FeCo<sub>5</sub>Ni<sub>2</sub> in #139, (100) surface plane, 5.2 Å thick | r2SCAN+rVV10 | work function Φ: 4.59 eV
Ba<sub>5</sub>Mg in #123, (110) surface plane, 12.3 Å thick | HSE | work function Φ: 2.37 eV
MgLa<sub>3</sub>Al, (001)-cut slab, ~11 Å thick ({110} of the parent tetragonal lattice) | OFR2 | work function Φ: 3.21 eV
LiP (lithium monophosphide) in #14, (010) surface plane, 9.8 Å thick | HLE17 | work function Φ: 5.08 eV
La8Al2Ge in C2/m, (001) surface, 13.4 Å film | r2SCAN+SOC | work function Φ: 2.71 eV
Nb3WCN3(11-20) slab in P3m1, trigonal, 4.4 Å thin film | HSE | work function Φ: 3.97 eV
NbGeAs in P4/nmm, (100) surface, 10.7 Å film | GGA-PBEsol | work function Φ: 4.46 eV
BaZnIn<sub>3</sub> in #107, (100) surface plane, 9.4 Å thick | PBEsol+D3(BJ) | work function Φ: 3.60 eV
Ti<sub>3</sub>FeRh<sub>2</sub> in #123, (101) surface plane, 11.2 Å thick | optB88-vdW | work function Φ: 3.30 eV
MnAuAg in #107, (110) surface plane, 9.4 Å thick | HSEsol | work function Φ: 4.43 eV
CaRu<sub>2</sub>CP in #63, (100) surface plane, 3.8 Å thick | r²SCAN | work function Φ: 3.96 eV
IrCu<sub>3</sub> in #129, (100) surface plane, 4.0 Å thick | r²SCAN | work function Φ: 4.60 eV